Ag16 In15 Nb1 Se8 Te24 [P1, triclinic] was studied in r²SCAN+rVV10, where its heat of formation equals -0.3 eV/atom.

Within r2SCAN, MgZr4C3 [R-3m] is found to have a volume of 16 Å^3/atom.

C2 Tb2 Te1 [C2/c, monoclinic] was studied in HSE06 (remark: 4f levels left out), where its calculated energy gap equals 0.0 eV.

CdAlSbTe [R3m] was studied in HSE06+D3, where its calculated energy gap equals 2.0 eV.

Within r²SCAN+rVV10, Bi11 In20 Se48 W1 [P1, triclinic] is found to have a heat of formation of -0.5 eV/atom.

Rb1 Sb1 Se2 [P-1, triclinic] was studied in DD-r²SCANH with spin-orbit coupling, where its DD-r²SCANH direct–fundamental gap difference Eg,dir − Eg equals 0.03 eV.

A (110)-oriented surface of Ag1 Au1 Zn2 [Fm-3m, cubic] was studied in RPBE, where its DFT-RPBE adsorption energy E_ads of H equals 0.28 eV, its DFT-RPBE CH3 adsorption energy equals 1.23 eV and its difference in adsorption energy (H minus CH3) calculated with the RPBE functional equals -0.95 eV.

Within derived from a search for surface states (r²SCAN), Al2 Ge1 Mg1 N4 [Pc, monoclinic] is found to have a surface-to-bulk band gap ratio (semilocal DFT) of 71 %.

Within r2SCAN, N1 Ta1 Zr1 [P4/nmm, tetragonal] is found to have a total magnetic moment per atom of 0.0 Bohr magnetons per atom.

I16 O80 Pr15 Y1 [C2, monoclinic] was studied in HSE06 (remark: 4f levels left out), where its calculated Eg (with SOC) equals 3.15 eV.

dibismuth tetroxide [C2/c, monoclinic] was studied in HSE06, where its calculated Eg^dir equals 2.42 eV. Measurements on BiO2 (C2/c) find an optical gap of 2.0 eV (monoclinic, powder, UV-Vis diffuse reflectance).

Within r2SCAN, a (110)-oriented surface of Nb4 Si1 Zn1 [P4/mcc, tetragonal] is found to have a γ_surf of 2.6 J/m2.